* Li$_{13}$Mn$_{17}$O$_{40}$ (P$\bar{1}$, No. 2): r2SCAN+U (remark: the magnetic order is undecided) net magnetic moment 0.54 μB/atom
* Mg$_{2}$WSe$_{4}$ (Cm, No. 8): r2SCAN+rVV10 net magnetic moment 0.00 μB/atom
* AuCu3Te2 (I4_132): r2SCAN+rVV10 net magnetic moment 0.00 μB/atom
* Fe2MoO6 (P2/c): r2SCAN+U net magnetic moment 0.00 μB/atom
* TiWO$_{4}$ (P2/c, No. 13): r2SCAN net magnetic moment 0.00 μB/atom
* PbY$_{2}$ZrO$_{6}$ (R3, No. 146): r2SCAN net magnetic moment 0.00 μB/atom
* TaSiAs (P4/nmm, No. 129): r2SCAN net magnetic moment 0.00 μB/atom
* HfZr3Re6Zn2 (P3m1): r2SCAN net magnetic moment 0.00 μB/atom